formula  case  theory  TS Bader partial charge on the reacting Cl atom [e]  TS Bader partial charge on the reacting Si atom [e]  TS Bader partial charge on the reacting N atom [e]
MgCl2(10-14) slab  ligand transfer Cl* + Si(CH3)3(NMe2) → NMe2* + SiCl(CH3)3, which hands NMe2 to a top Mg atom (originally bonded to 5 Cl), surface unit cell of 1.56 nm²  r2SCAN+rVV10  -0.84  2.86  -1.29